{"compound": "tetragonal magnesium phosphide Mg3P2", "space_group": "P4_2/nmc", "method": "r2SCAN", "298 K rms displacement ⟨u_c²⟩^(1/2) of magnesium atoms [angstrom]": 0.103, "rms thermal displacement of Mg atoms normal to the c axis at 298 K [angstrom]": 0.103, "298 K rms displacement ⟨u_c²⟩^(1/2) of phosphorus atoms [angstrom]": 0.090, "rms thermal displacement of P atoms normal to the c axis at 298 K [angstrom]": 0.091}
{"compound": "Hg3BeSe4", "space_group": "I-42m", "method": "r2SCAN+rVV10", "298 K rms displacement ⟨u_c²⟩^(1/2) of mercury atoms [angstrom]": 0.184, "rms thermal displacement of Hg atoms normal to the c axis at 298 K [angstrom]": 0.187, "298 K rms displacement ⟨u_c²⟩^(1/2) of beryllium atoms [angstrom]": 0.120, "rms thermal displacement of Be atoms normal to the c axis at 298 K [angstrom]": 0.119, "298 K rms displacement ⟨u_c²⟩^(1/2) of selenium atoms [angstrom]": 0.129, "rms thermal displacement of Se atoms normal to the c axis at 298 K [angstrom]": 0.127}
{"compound": "monoclinic Ag1 In1 S1 Te1", "space_group": "Cc", "method": "r2SCAN+rVV10", "rms displacement of Ag along the a axis at 298 K [angstrom]": 0.192, "rms vibrational amplitude of Ag in the b direction at 298 K [angstrom]": 0.190, "298 K rms displacement ⟨u_c²⟩^(1/2) of silver atoms [angstrom]": 0.189, "rms displacement of In along the a axis at 298 K [angstrom]": 0.138, "rms vibrational amplitude of In in the b direction at 298 K [angstrom]": 0.136, "298 K rms displacement ⟨u_c²⟩^(1/2) of indium atoms [angstrom]": 0.132}
{"compound": "orthorhombic Mo1 O4 P1", "space_group": "Cmcm", "method": "r2SCAN+U", "rms displacement of O along the a axis at 298 K [angstrom]": 0.081, "rms vibrational amplitude of O in the b direction at 298 K [angstrom]": 0.081, "298 K rms displacement ⟨u_c²⟩^(1/2) of oxygen atoms [angstrom]": 0.079}
{"compound": "orthorhombic barium scandium oxide Ba2Sc2O5", "space_group": "Ima2", "method": "r2SCAN", "rms displacement of O along the a axis at 298 K [angstrom]": 0.091, "rms vibrational amplitude of O in the b direction at 298 K [angstrom]": 0.094, "298 K rms displacement ⟨u_c²⟩^(1/2) of oxygen atoms [angstrom]": 0.098}
{"compound": "rhombohedral H12 K2 N6 Zr1", "space_group": "R-3c", "method": "r2SCAN", "298 K rms displacement ⟨u_c²⟩^(1/2) of hydrogen atoms [angstrom]": 0.214, "rms thermal displacement of H atoms normal to the c axis at 298 K [angstrom]": 0.203}
{"compound": "monoclinic Na2 O7 P2 Pd1", "space_group": "C2/c", "method": "r2SCAN", "rms displacement of Na along the a axis at 298 K [angstrom]": 0.133, "rms vibrational amplitude of Na in the b direction at 298 K [angstrom]": 0.110, "298 K rms displacement ⟨u_c²⟩^(1/2) of sodium atoms [angstrom]": 0.115, "rms displacement of Pd along the a axis at 298 K [angstrom]": 0.090, "rms vibrational amplitude of Pd in the b direction at 298 K [angstrom]": 0.097, "298 K rms displacement ⟨u_c²⟩^(1/2) of palladium atoms [angstrom]": 0.096}
{"compound": "D019 MoCo3", "space_group": "P6_3/mmc", "method": "r2SCAN", "298 K rms displacement ⟨u_c²⟩^(1/2) of molybdenum atoms [angstrom]": 0.056, "rms thermal displacement of Mo atoms normal to the c axis at 298 K [angstrom]": 0.056, "298 K rms displacement ⟨u_c²⟩^(1/2) of cobalt atoms [angstrom]": 0.060, "rms thermal displacement of Co atoms normal to the c axis at 298 K [angstrom]": 0.061}
{"compound": "monoclinic C7H7CoNO6", "space_group": "C2/c", "method": "r2SCAN+rVV10", "rms displacement of Co along the a axis at 298 K [angstrom]": 0.098, "rms vibrational amplitude of Co in the b direction at 298 K [angstrom]": 0.091, "298 K rms displacement ⟨u_c²⟩^(1/2) of cobalt atoms [angstrom]": 0.131, "rms displacement of C along the a axis at 298 K [angstrom]": 0.093, "rms vibrational amplitude of C in the b direction at 298 K [angstrom]": 0.097, "298 K rms displacement ⟨u_c²⟩^(1/2) of carbon atoms [angstrom]": 0.150}
{"compound": "monoclinic B2 F8 Mg1", "space_group": "C2/m", "method": "r2SCAN+rVV10", "rms displacement of F along the a axis at 298 K [angstrom]": 0.139, "rms vibrational amplitude of F in the b direction at 298 K [angstrom]": 0.141, "298 K rms displacement ⟨u_c²⟩^(1/2) of fluorine atoms [angstrom]": 0.157}
{"compound": "Na4Cd2Si3O10", "space_group": "C2/c", "method": "r2SCAN", "rms displacement of Na along the a axis at 298 K [angstrom]": 0.129, "rms vibrational amplitude of Na in the b direction at 298 K [angstrom]": 0.112, "298 K rms displacement ⟨u_c²⟩^(1/2) of sodium atoms [angstrom]": 0.131, "rms displacement of Cd along the a axis at 298 K [angstrom]": 0.098, "rms vibrational amplitude of Cd in the b direction at 298 K [angstrom]": 0.090, "298 K rms displacement ⟨u_c²⟩^(1/2) of cadmium atoms [angstrom]": 0.087}
{"compound": "Ho3CuSiS7", "space_group": "P63", "method": "r2SCAN", "298 K rms displacement ⟨u_c²⟩^(1/2) of sulfur atoms [angstrom]": 0.088, "rms thermal displacement of S atoms normal to the c axis at 298 K [angstrom]": 0.083}